Simulation summary

## Sn3Al5In7Zr5 (F222)
LDA results
E_f: -0.36 eV/atom

## ThPa3C4 (P4/mmm), (001) surface
r2SCAN+rVV10 results
γ_surf: 1.22 J m⁻²

## Zr3C2O2 (R-3m)
r2SCAN results
E_f: -2.06 eV/atom

## HoSbO4 (P-1)
r2SCAN+rVV10 results
electron effective mass m*: 0.50 mₑ

## Al3YC3 (Pnma), (001) surface
r2SCAN+rVV10 results
γ_surf: 1.91 J m⁻²

## K2Ir3Sb3 (P63/mcm)
r2SCAN+rVV10 results
ρ: 6.90 g/cm^3
atomisation energy per atom: 4.18 eV/atom

## Al2TiSi (Pmma)
r2SCAN results
total magnetic moment per atom: 0.00 μ_B/atom

## AuCu (I4_1/amd), (112) surface
r2SCAN results
γ_surf: 1.10 J m⁻²